1. Pd2NiTe2 [Ibam], (110) surface, 10.9 Å film: HISS density of states N(E) averaged over approximately E_F ± 0.2 eV 0.365 states/eV per atom